Computed values

DFT-HSE06 predicts that CuAu₃ in Pmm2 has a calculated E_gap of 0.00 eV. Experiment gives CuAu3 (ordered L1_2, Pm-3m) a band gap of 0 eV (metallic, no gap).